Computed values

Nb₂HfSi in Cmcm; r²SCAN; absorption of a small sphere in water (400 to 700 nm): 13 μm²/μm³; absorption of a small sphere in water (700 to 1350 nm): 4.4 μm²/μm³
PdCa₂H₆ in I4/mmm; r²SCAN; absorption of a small sphere in water (400 to 700 nm): 43 μm²/μm³; absorption of a small sphere in water (700 to 1350 nm): 3.8 μm²/μm³
In₂Zr₃HfC₂ in P3m1; r²SCAN; absorption of a small sphere in water (400 to 700 nm): 15 μm²/μm³; absorption of a small sphere in water (700 to 1350 nm): 5.4 μm²/μm³
Sc2MgCSb in P4/mmm; r²SCAN; absorption of a small sphere in water (400 to 700 nm): 11 μm²/μm³; absorption of a small sphere in water (700 to 1350 nm): 7.1 μm²/μm³
In₄Ni₂Mg₃ in C2/m; r²SCAN; absorption of a small sphere in water (400 to 700 nm): 12 μm²/μm³; absorption of a small sphere in water (700 to 1350 nm): 3.7 μm²/μm³
PdLi₂H₅ in Cmcm; r²SCAN; absorption of a small sphere in water (400 to 700 nm): 42 μm²/μm³; absorption of a small sphere in water (700 to 1350 nm): 0.79 μm²/μm³
PrAg2In in Fm-3m; r²SCAN; absorption of a small sphere in water (400 to 700 nm): 17 μm²/μm³; absorption of a small sphere in water (700 to 1350 nm): 6.2 μm²/μm³
Zn₃CuNi₂ in P4/mmm; r²SCAN; absorption of a small sphere in water (400 to 700 nm): 25 μm²/μm³; absorption of a small sphere in water (700 to 1350 nm): 4.1 μm²/μm³
Ga₃Co₂ in P3̄m1; r²SCAN; absorption of a small sphere in water (400 to 700 nm): 17 μm²/μm³; absorption of a small sphere in water (700 to 1350 nm): 8.5 μm²/μm³
BaInSn6 in Amm2; r²SCAN; absorption of a small sphere in water (400 to 700 nm): 12 μm²/μm³; absorption of a small sphere in water (700 to 1350 nm): 2.8 μm²/μm³
AuZr₃S in Cmcm; r²SCAN; absorption of a small sphere in water (400 to 700 nm): 17 μm²/μm³; absorption of a small sphere in water (700 to 1350 nm): 4.7 μm²/μm³
Ti3RuRh2 in P4/mmm; r²SCAN; absorption of a small sphere in water (400 to 700 nm): 8.7 μm²/μm³; absorption of a small sphere in water (700 to 1350 nm): 6.3 μm²/μm³